Compound	Symmetry	Theory	Formation energy [eV per atom]
AlInN₄Zn₃	P2₁/c	DFT-r2SCAN	-0.35